First-principles data

Q: What does r2SCAN+rVV10 give for a NiGe(001)/CaS(100) stack?
A: The shortest distance across is 2.40 Å and the interface dipole is 1.43 eV.

Q: What does r2SCAN+rVV10 give for Pm-3m LaPd3(100) on F-43m AlSb(100), fit 2?
A: The shortest distance across is 2.51 Å and the interface dipole is -0.158 eV.

Q: What does r2SCAN+rVV10 give for Pnnm CuSe2(010) on Fm-3m BaF2(110), fit 2?
A: The shortest distance across is 3.11 Å and the interface dipole is 0.288 eV.

Task: estimate the r2SCAN+rVV10 result for Fm-3m Cu(111) on Fm-3m HgF2(111).
Answer: shortest distance across 2.05 Å and interface dipole -1.39 eV